Computed values

[HISS] ScNi4Cu (F-43m): V/N = 12.2 Å3/atom